Relaxed structures from a DFT study of Co substituting for Al at the coincidence interface of Al3Sc(111) with N-terminated WC-type TaN(0001)

They can include metastable forms and reference structures, such as a clean host or a free molecule. Learned potentials proposed many of the starting structures, and made any amorphous part.

A periodic cell (Al53CoN48Sc18Ta36, net moment 1.1 μB), relaxed in r2SCAN with the first 36 atoms held:
156
Lattice="8.6688 5.0049 0 -8.6688 5.0049 0 -2.8896 1.6683 22.9648" pbc="T T T"
Ta -2.89 1.668 19.296
Ta -7.229 4.173 19.303
Ta -4.33 4.173 19.303
Ta -1.45 4.173 19.303
Ta 1.45 4.173 19.303
Ta -8.669 6.667 19.303
Ta -5.779 6.673 19.296
Ta -2.89 6.667 19.303
Ta 0 6.673 19.296
Ta 2.89 6.667 19.303
Ta -4.339 9.178 19.303
Ta -1.44 9.178 19.303
N -5.779 3.336 20.667
N -2.89 3.285 20.737
N 0 3.336 20.667
N -10.158 5.864 20.737
N -7.18 5.864 20.737
N -4.378 5.864 20.737
N -1.401 5.864 20.737
N 1.401 5.864 20.737
N 4.379 5.864 20.737
N -5.779 8.29 20.737
N -2.89 8.341 20.667
N 0 8.29 20.737
Al -4.363 2.518 21.874
Al -1.417 2.518 21.874
Al -5.779 4.972 21.874
Al 0 4.972 21.874
Al -7.252 7.523 21.874
Al -4.307 7.523 21.874
Al -1.473 7.523 21.874
Al 1.473 7.523 21.874
Al -2.89 9.977 21.874
Sc -8.669 5.004 22.115
Sc -2.89 5.004 22.115
Sc 2.89 5.004 22.115
Sc -2.891 1.671 1.325
Sc -5.783 6.672 1.322
Sc -0.005 6.668 1.325
Al 0 1.639 1.436
Al -4.319 4.183 1.44
Al -1.471 4.185 1.437
Al 1.467 4.184 1.438
Al 4.311 4.186 1.433
Al -2.893 6.647 1.435
Al 2.888 6.651 1.438
Al -1.428 9.186 1.439
Al 1.418 9.187 1.432
Al -4.323 2.505 3.782
Al -1.458 2.502 3.787
Al 1.452 2.497 3.77
Al -5.78 5.01 3.773
Sc -2.891 5.003 3.787
Al -0.006 5.015 3.788
Sc 2.89 5.009 3.782
Al 5.778 5.012 3.771
Al -4.34 7.503 3.771
Al -1.442 7.495 3.784
Al 1.437 7.503 3.769
Sc -0.005 10.006 3.782
Al -1.457 0.843 6.141
Al 2.883 3.335 6.141
Al -7.227 5.844 6.141
Al -4.351 5.847 6.131
Al 1.43 5.842 6.141
Al 4.347 5.858 6.135
Al -0.012 8.32 6.132
Sc -5.781 3.344 6.171
Sc 0.009 3.331 6.155
Al -2.847 3.381 6.233
Al -1.462 5.778 6.233
Sc -2.897 8.34 6.17
Al -0.055 1.785 8.547
Al -7.196 4.167 8.522
Al -4.271 4.174 8.507
Al 1.318 4.162 8.544
Al 4.351 4.15 8.52
Al -2.861 6.62 8.509
Sc -5.788 6.68 8.506
Sc -0.004 6.687 8.513
Al 2.883 6.699 8.523
Sc 5.765 6.671 8.513
Al -1.468 9.17 8.521
Co -1.453 4.176 8.595
Sc -8.669 5.013 10.773
Sc -2.865 4.991 10.765
Sc 2.883 5.002 10.773
Al -4.288 2.475 10.922
Al -1.478 2.517 10.861
Al 1.498 2.473 10.929
Al -0.029 5.026 10.861
Al -5.769 5.055 10.914
Al 5.785 5.075 10.923
Al -4.373 7.475 10.912
Al -1.398 7.482 10.922
Al 1.387 7.469 10.922
N -5.78 3.336 11.999
N 0.007 3.334 12.006
N -2.889 8.344 11.999
N -2.887 3.301 12.101
N -10.14 5.862 12.104
N -7.192 5.854 12.108
N -4.359 5.854 12.103
N -1.411 5.856 12.1
N 1.413 5.852 12.104
N 4.363 5.853 12.109
N -5.776 8.308 12.109
N 0.002 8.311 12.109
Ta -2.887 1.669 13.515
Ta -7.224 4.172 13.497
Ta -4.331 4.172 13.494
Ta -1.444 4.171 13.491
Ta 1.447 4.173 13.494
Ta -8.669 6.671 13.494
Ta -5.777 6.672 13.518
Ta -2.888 6.67 13.494
Ta 0.002 6.671 13.515
Ta 2.89 6.67 13.495
Ta -4.335 9.176 13.497
Ta -1.441 9.177 13.495
N -5.778 3.336 14.948
N 0.001 3.336 14.946
N -2.888 8.341 14.948
N -2.888 3.342 14.954
N -10.108 5.836 14.956
N -7.227 5.836 14.957
N -4.328 5.836 14.955
N -1.448 5.836 14.954
N 1.45 5.836 14.956
N 4.331 5.836 14.956
N -5.778 8.347 14.957
N 0.001 8.347 14.956
Ta -2.889 1.668 16.404
Ta -7.223 4.17 16.4
Ta -4.334 4.17 16.399
Ta -1.444 4.17 16.398
Ta 1.445 4.17 16.399
Ta -8.668 6.673 16.399
Ta -5.779 6.673 16.404
Ta -2.889 6.673 16.399
Ta 0.001 6.673 16.404
Ta 2.89 6.673 16.399
Ta -4.333 9.175 16.4
Ta -1.444 9.175 16.399
N -5.779 3.336 17.845
N -2.889 3.339 17.849
N 0 3.336 17.845
N -10.111 5.837 17.85
N -7.227 5.837 17.85
N -4.331 5.837 17.849
N -1.447 5.837 17.849
N 1.448 5.837 17.85
N 4.332 5.837 17.849
N -5.779 8.344 17.85
N -2.889 8.341 17.845
N 0 8.344 17.85

A periodic cell (Al53CoN48Sc18Ta36, net moment 1.2 μB), relaxed in r2SCAN with the first 36 atoms held:
156
Lattice="8.6688 5.0049 0 -8.6688 5.0049 0 -2.8896 1.6683 22.9648" pbc="T T T"
Ta -2.89 1.668 19.296
Ta -7.229 4.173 19.303
Ta -4.33 4.173 19.303
Ta -1.45 4.173 19.303
Ta 1.45 4.173 19.303
Ta -8.669 6.667 19.303
Ta -5.779 6.673 19.296
Ta -2.89 6.667 19.303
Ta 0 6.673 19.296
Ta 2.89 6.667 19.303
Ta -4.339 9.178 19.303
Ta -1.44 9.178 19.303
N -5.779 3.336 20.667
N -2.89 3.285 20.737
N 0 3.336 20.667
N -10.158 5.864 20.737
N -7.18 5.864 20.737
N -4.378 5.864 20.737
N -1.401 5.864 20.737
N 1.401 5.864 20.737
N 4.379 5.864 20.737
N -5.779 8.29 20.737
N -2.89 8.341 20.667
N 0 8.29 20.737
Al -4.363 2.518 21.874
Al -1.417 2.518 21.874
Al -5.779 4.972 21.874
Al 0 4.972 21.874
Al -7.252 7.523 21.874
Al -4.307 7.523 21.874
Al -1.473 7.523 21.874
Al 1.473 7.523 21.874
Al -2.89 9.977 21.874
Sc -8.669 5.004 22.115
Sc -2.89 5.004 22.115
Sc 2.89 5.004 22.115
Sc -5.78 6.671 1.318
Sc -0.001 6.671 1.32
Sc 5.778 6.672 1.32
Al 0 1.639 1.432
Al -4.315 4.182 1.434
Al -1.47 4.185 1.429
Al 1.467 4.183 1.434
Al 4.311 4.184 1.431
Al -2.89 6.646 1.431
Al 2.89 6.646 1.432
Al -1.423 9.187 1.434
Al 1.421 9.188 1.432
Al -1.453 2.497 3.762
Al 1.455 2.496 3.768
Al -5.779 5.011 3.768
Sc -2.889 5.004 3.772
Al 0 5.014 3.765
Sc 2.89 5.003 3.776
Al 5.781 5.014 3.771
Al -4.34 7.502 3.766
Al -1.437 7.503 3.768
Al 1.438 7.501 3.768
Al 4.341 7.501 3.767
Sc 0 10.008 3.777
Al -1.443 0.84 6.135
Al -2.892 3.327 6.13
Sc -0.007 3.34 6.148
Al 2.886 3.331 6.138
Al -7.222 5.843 6.139
Al -4.345 5.844 6.127
Al -1.439 5.843 6.13
Al 1.439 5.832 6.135
Al 4.342 5.838 6.136
Al 0.004 8.333 6.135
Sc -2.884 8.345 6.168
Sc 2.89 8.334 6.168
Sc -2.882 1.673 8.502
Al 0.034 1.719 8.54
Al 1.416 4.112 8.544
Al -4.346 4.155 8.515
Al -1.431 4.161 8.516
Al 4.362 4.162 8.521
Sc -5.761 6.662 8.493
Al -2.883 6.69 8.516
Sc -0.001 6.663 8.503
Al 2.887 6.665 8.53
Al -1.439 9.181 8.528
Al 1.464 9.156 8.519
Co 1.503 2.47 10.682
Sc 2.863 4.947 10.8
Sc -2.897 5.01 10.778
Sc -8.632 5.057 10.8
Al -1.438 2.508 10.939
Al 0 4.996 10.941
Al 5.787 5.062 10.929
Al -4.416 7.494 10.949
Al -1.386 7.488 10.934
Al 1.4 7.472 10.928
Al 4.38 7.467 10.933
Al -5.808 5.082 10.951
N -2.878 8.345 11.997
N 2.893 8.332 11.997
N -2.897 3.305 12.106
N -0.049 3.366 12.055
N -7.185 5.829 12.135
N 1.412 5.848 12.103
N -10.137 5.864 12.102
N -4.372 5.861 12.105
N -1.42 5.862 12.105
N 4.364 5.852 12.102
N -5.75 8.314 12.137
N 0.004 8.311 12.103
Ta -2.888 1.67 13.52
Ta -4.335 4.171 13.499
Ta -1.457 4.178 13.505
Ta 1.445 4.16 13.482
Ta -8.659 6.679 13.482
Ta -5.783 6.676 13.515
Ta -2.89 6.674 13.499
Ta 0 6.672 13.52
Ta 2.891 6.665 13.5
Ta -4.328 9.18 13.502
Ta -1.437 9.18 13.5
Ta 1.445 9.168 13.502
N -0.002 3.338 14.946
N -2.893 3.341 14.963
N -10.105 5.839 14.958
N -7.228 5.834 14.956
N -4.331 5.837 14.961
N -1.45 5.84 14.963
N 1.449 5.832 14.958
N 4.331 5.837 14.961
N -5.777 8.348 14.956
N -2.886 8.342 14.955
N 0 8.346 14.962
N 2.891 8.338 14.955
Ta -2.889 1.668 16.406
Ta -7.223 4.17 16.402
Ta -4.335 4.171 16.402
Ta -1.445 4.171 16.402
Ta 1.445 4.17 16.397
Ta -8.668 6.674 16.397
Ta -5.779 6.673 16.403
Ta -2.89 6.674 16.402
Ta 0 6.672 16.406
Ta 2.889 6.672 16.401
Ta -4.333 9.175 16.402
Ta -1.444 9.176 16.401
N -5.779 3.336 17.847
N 0.001 3.336 17.846
N -2.889 8.342 17.847
N -2.89 3.34 17.852
N -10.11 5.838 17.851
N -7.227 5.838 17.851
N -4.332 5.837 17.852
N -1.448 5.838 17.852
N 1.448 5.836 17.851
N 4.332 5.837 17.852
N -5.779 8.345 17.851
N 0 8.344 17.852
